* TaAgInSn [Pmmm, #47]: OFR2 formation energy 0.3 eV/atom
* Sc4InAlN6 [Amm2, #38]: TM formation energy -1.5 eV/atom
* LaGe2TaO8 [I-4, #82]: r2SCAN+D3(BJ)-ATM mean electron effective mass 1.40 m_e
* Nb2Ir3 [Immm, #71]: DFT (LDA) density of states within about 0.2 eV of the Fermi level 0.870 states/eV per atom
* Hf2WN3 [I4/mmm, #139]: DFT-PBEsol formation energy -1.2 eV/atom
* MgCl2 [I-42d, #122]: DFT-HSE06 theoretical band gap 6.8 eV; vs experiment: MgCl2 (R-3m): band gap = 9.2 eV
* AgNS3 [R3m]: SOGGA volume 18 Å³/atom
* K2ScF5 [P4/mmm]: optB88-vdW (remark: doubtful) hole mass (harmonic mean over directions) 4.138 m_e
* Ti4In2CO [P-3m1]: SOGGA density of states within about 0.2 eV of the Fermi level 0.540 states/eV per atom
* TaAlPt4 [F-43m]: DFT-PBEsol (remark: without LO-TO splitting) highest zone-center phonon frequency 308 cm-1
* eta-Mn3N2, -1.6% axial strain in the [001] direction: r2SCAN+rVV10 net magnetic moment 0.0 μB/atom
* Mg2Cu3S4Te [R3m], -3% uniaxial strain along [0001]: PET-OMat-S (machine-learned potential) volume 21 Å³/atom
* NiSn2 [I4/mcm, #140]: DFT-r2SCAN density of states within about 0.2 eV of the Fermi level 0.436 states/eV per atom, Drude plasma energy (mean over directions) 5.509 eV, Drude plasma energy (in the basal plane) 5.583 eV, Drude plasma energy (along c) 5.356 eV, resistivity times mean free path, ρλ (mean over directions) 12.50 10⁻¹⁶ Ω m², resistivity times mean free path, ρλ (in the basal plane) 12.52 10⁻¹⁶ Ω m²
* HfSiC2 [P3m1], +0.5% uniaxial strain along [0001]: DFT-r2SCAN energy relative to the unstrained cell 0.179 meV/atom, uniaxial stress, positive in tension 0.917 GPa
* Ta3Nb4 [I4/mmm, #139], biaxial ε∥ = +0.75%, (110) plane: DFT-PBEsol density of states within about 0.2 eV of the Fermi level 1.477 states/eV per atom, energy relative to the unstrained cell 0.842 meV/atom, mean in-plane stress, positive in tension 1.143 GPa
* Sc4Te3 [R-3m, #166]: SCAN density of states within about 0.2 eV of the Fermi level 0.701 states/eV per atom
* BaGa2S2Te2 [Cccm, #66]: DFT-PBEsol mean electron effective mass 0.39 m_e
* Cu2SiS3 [Imm2, #44], biaxial ε∥ = -2.25%, (010) plane: r2SCAN+rVV10 volume 17 Å³/atom
* Ca4PSbBr2 [P2/m]: PET-OMAD-S (machine-learned potential) bulk modulus 33 GPa
* Ru2Cu [I4/mmm, #139]: HSE03+SOC theoretical band gap 0.0 eV
* HfSn2S4Se2 [Cm, #8], biaxial ε∥ = +1.2%, (001) plane: PBEsol0 theoretical smallest direct gap 2.117 eV
* Ba3Zn3SbAs2H3 [R3, #146]: PBEsol+D3(BJ) formation energy -0.7 eV/atom
* Hf2MnVPt4 [Cmmm]: r2SCAN+rVV10 volume 16 Å³/atom
* MgAl2GeN4 [I-42m, #121]: DFT (LDA) formation energy -1.3 eV/atom